Formula  Symmetry  System  Theory  Remark  Result  experiment
beta-BeO  -  P substituting for O, 1 out of 16  LC-ωPBE  doubtful  calculated largest eigenvalue gap in the neighborhood of the Fermi level 7.687 eV  undoped BeO (P63mc): band gap = 10.6 eV
monoclinic SnSi6Ge7  Cm  Sb substituting for Ge (site 7 of 7), 1 out of 21  GGA-PBEsol  doubtful  energy of substitution 0.91 eV  -
Ba2Zn2O2SeTe  P3m1  (11-20) surface, 8.4 Å film  HSE06  -  EA 1.74 eV  -
L21 MnCo2Si  -  Pd substituting for Si, 1 out of 8  r²SCAN  doubtful: the average over energy may be far from the value at the Fermi level itself, and can even change the other way  spin polarisation of the electronic states near the Fermi level 37.17 %  -
PuNiC2  Amm2  (010) surface, 4.5 Å film  vdW-DF-cx+SOC  -  net spin moment 1.24 Bohr magnetons per atom  -
tetragonal NbRu3Ge2  P4/mmm  -  r²SCAN  -  unit-cell edge length a 3.005 Å; c lattice constant 9.492 Å; D_calc 10.49 g/cm^3; average nearest-neighbor distance ⟨dNN⟩ 2.608 Å; minimum interatomic distance 2.563 Å  -
trigonal ordered Ge1.75Si0.25C  P3m1  neutral Ge-on-C antisite (site 1 of 4), 36 atoms/cell  GFN1-xTB (tight binding)  -  electronic DOS in a window of about ±0.4 eV centered on the Fermi energy 0.177 states/eV per atom  -
monoclinic B4PAs2Sb(010) surface  Cm  film 6.8 angstroms in thickness  r²SCAN  -  average nearest-neighbor distance ⟨dNN⟩ 2.002 Å; film thickness t from the outermost nuclear positions 5.826 Å; minimum interatomic distance 1.899 Å  -
orthorhombic LuSeO3Cl(010) surface  Pnma  film 10.2 angstroms in thickness  r2SCAN+D4  -  ionisation energy 7.54 eV  -
tetragonal AuCuIn4  P4/mmm  -  r²SCAN  -  electronic DOS in a window of about ±0.2 eV centered on the Fermi energy 0.326 states/eV per atom  -
monoclinic ordered GaTe0.5Se0.5  C2/m  two-dimensional structure, N = 3 layers  MS0  -  EA 4.05 eV  -
orthorhombic In3Ag5  Amm2  -  PET-OMat-S (machine-learned potential)  -  bulk elastic modulus 63 GPa  -
monoclinic Rb2Ag4S3  C2/m  Se substituting for S (site 2 of 3), 1 out of 12  MS0  doubtful: it includes the strain energy of another functional's geometry  energy of substitution -0.06 eV  -
monoclinic TaCrGa  C2/m  Fe substituting for Cr, 1 out of 12  GGA-PBEsol  -  electronic DOS in a window of about ±0.4 eV centered on the Fermi energy 0.782 states/eV per atom; spin polarisation of the electronic states near the Fermi level 0.97 %; net spin magnetisation per cell 0.977 μ_B; largest atomic spin magnetic moment 0.944 μ_B  -
orthorhombic Ca2Hf3ZrIr4  C222  -  r²SCAN  -  volume per atom 22.0 Å³/atom  -
tetragonal CaAg2O4  I41/a  Pd substituting for Ag, 1 out of 8  LDA  doubtful: it includes the strain energy of another functional's geometry  energy of substitution -0.38 eV  -
La4Ni3O8  I4/mmm  Ge substituting for Ni (site 1 of 2), 1 in 6  r²SCAN  -  unit-cell edge length a 3.995 Å; c lattice constant 26.12 Å; mean distance between the dopant and its 4 nearest neighbours 2.095 Å; relative variation of the volume per atom 2.523 %  -
hexagonal MgLa3AlS7  P63  Se substituting for S (site 3 of 3), 1 out of 14  GAM  doubtful: it includes the strain energy of another functional's geometry  energy of substitution 0.51 eV  -
TiSiO4  P-421m  (100) surface, 10.9 Å film  TM  -  ionisation energy 7.63 eV  -
tetragonal V5MoFe4(110) surface  P4/mmm  film 6.2 angstroms in thickness  GGA-PBEsol  -  net spin moment 0.00 Bohr magnetons per atom  -
tetragonal CoPtCuAl5(110) surface  P4mm  film 8.0 angstroms in thickness  GGA-PBEsol  -  net spin moment 0.00 Bohr magnetons per atom  -
Mg5CdS6  -  (010) film, about 11 Å thick ({110} on the underlying cubic axes), with Se for the outermost S  SG4  -  EA 3.61 eV  -
CoCu5Sn6  R-3  (11-20) surface, 7.0 Å film  BEEF-vdW  doubtful: it includes the strain energy of another functional's geometry  surface energy 0.92 J m-2  -
tetragonal Ga3Al2N2P3(100) surface  I-4m2  film 5.4 angstroms in thickness  HSE06  -  EA 4.60 eV  -
rhombohedral CrS2  R3m  two-dimensional structure, N = 3 layers  HSE06+D3  -  calculated minimum direct band gap 1.408 eV  -
AgAuAl2O4  C2/m  -  SevenNet-l3i5 (machine-learned potential)  -  Voigt–Reuss–Hill shear modulus 62.12 GPa; VRH Young's modulus 165.2 GPa; highest Gamma-point phonon wavenumber of the calculated cell 670.7 cm⁻¹; mixing energy relative to AgAlO2 and AuAlO2 in the P63/mmc structure -11.43 meV atom⁻¹; Poisson's ratio νH in the Hill approximation 0.330; aggregate compressional wave velocity VP 5.668 km/s  -
Fe3C  P6322  neutral O interstitial, 24-atom cell  GGA-PBEsol  -  electronic DOS in a window of about ±0.4 eV centered on the Fermi energy 0.879 states/eV per atom; spin polarisation of the electronic states near the Fermi level -32.31 %; net spin magnetisation per cell 31.12 μ_B; largest atomic spin magnetic moment 1.877 μ_B  -
RhBr3  C2/m  sheet, 1 layer  r²SCAN  -  EA 4.55 eV  -
monoclinic Cu2ZrS3(100) surface  C2/m  film 9.1 angstroms in thickness  r2SCAN+D3(BJ)-ATM  -  EA 4.06 eV  -
monoclinic Ge4Si9C  Cm  -  PET-OMat-S (machine-learned potential)  -  bulk elastic modulus 84 GPa  -
Sr2SnGe2  P4/mbm  neutral Ge vacancy, 30-atom cell  HISS  -  electronic DOS in a window of about ±0.4 eV centered on the Fermi energy 0.339 states/eV per atom  -
tetragonal MoPd9Ag2  P4/mmm  neutral interstitial O atom, 24 atoms/cell  r²SCAN  -  displacement d_max of the most displaced host atom 0.111 Å  -